ωB97X-D3(BJ) run on gaseous Ni(CO)(PH3), name: carbonyl(phosphine)nickel finished: Ni–C distance = 1.738 angstrom, Ni–P distance = 2.168 angstrom, C–Ni–P angle = 168 °
ωB97X-D3(BJ) run on transition state of the gas-phase protolysis Ni(CH2CHCH2)Cp + HCOOH → Ni(CH2CHCH2)(HCOO) + CpH, on the singlet potential energy surface finished: Ni···C separation in the bond undergoing cleavage = 2.18 angstrom, MBO of the breaking Ni–C bond = 0.85, H···O separation in the bond undergoing cleavage = 1.22 angstrom, MBO of the breaking H–O bond = 0.45, length of the forming Ni–O bond = 1.94 angstrom, Mayer bond index for the forming Ni-O bond = 0.46
ωB97X-D3(BJ) run on gaseous Ni(CO)3, name: tricarbonylnickel finished: Ni–C distance (center to ligand) = 1.810 angstrom, bond angle ∠(C–Ni–C) = 120 °
ωB97X-D3(BJ) run on gas-phase ligand exchange Ni(CH2CHCH2)Cp + AlCl3 → Ni(CH2CHCH2)Cl + AlCpCl2 finished: Ni–C interatomic distance for the bond that reacts in the first reactant = 2.08 angstrom, BO_Mayer(Ni–C) of the reacting bond in reactant 1 = 1.74, net charge on the Ni atom in reactant 1 by Hirshfeld partitioning = 0.10 e, length of the reacting Al–Cl bond in the second reactant = 2.07 angstrom, Mayer bond order of the reacting Al-Cl bond in the second reactant = 1.27, Hirshfeld (stockholder) charge of aluminum in the second reactant = 0.54 e
ωB97X-D3(BJ) run on gaseous Ni(CO)2(PF3)⁻, doublet, anion of: dicarbonyl(trifluorophosphine)nickel finished: Ni–C distance (center to ligand) = 1.768 angstrom, Ni–P distance = 2.025 angstrom, bond angle ∠(C–Ni–C) = 125 °, C-Ni-P bond angle (min.) = 117 °, largest C–Ni–P bond angle = 118 °
ωB97X-D3(BJ) run on pre-reaction complex of the gas-phase ligand exchange Ni(CH2CHCH2)2 + Zn(C2H5)2 → Ni(CH2CHCH2)(C2H5) + Zn(CH2CHCH2)(C2H5), total electron spin 0 finished: distance between the Ni and C atoms whose bond is broken in the reaction = 1.99 angstrom, Mayer bond index of the Ni-C bond that the reaction cleaves = 1.76, distance between the Zn and C atoms whose bond is broken in the reaction = 1.99 angstrom, Mayer bond index of the Zn-C bond that the reaction cleaves = 0.96, Ni-C internuclear distance for the bond formed in going from reactants to products = 3.40 angstrom, Mayer bond order for the nickel–carbon bond established in the course of the reaction = 0.00